Calculated properties

monoclinic HfO₂(010) slab contacted on both sides by TiN(001), with a surplus of 7.5 O atoms nm⁻², Hf atom (bonded to 7 O at 2.08 to 2.26 Å; 5.5 Å into the monoclinic HfO2(010) from the electrode's outer plane) in a stack by PBEsol ΔSCF on r²SCAN geometries (remark: atoms' shifts narrowly missed their lab check; one small model of the interface; the oxide's binding energies are probably too high) -> Hf 4f binding-energy shift from gaseous HfF₄ (Fermi-level reference for the solid, vacuum-level reference for the gas) -8.52 eV
monoclinic HfO2(010) between W(110) electrodes, Hf atom (bonded to 5 O at 2.03 to 2.49 Å and 1 W at 3.23 Å; 2.7 Å into the monoclinic HfO2(010) from the electrode's outer plane) in a stack by PBEsol ΔSCF on r²SCAN geometries (remark: atoms' shifts narrowly missed their lab check; one small model of the interface; a final state screened by an electron from the metal, up to 1 eV under the poorly screened one; the oxide's binding energies are probably too high) -> Hf 4f binding-energy shift from gaseous HfF₄ (Fermi-level reference for the solid, vacuum-level reference for the gas) -9.09 eV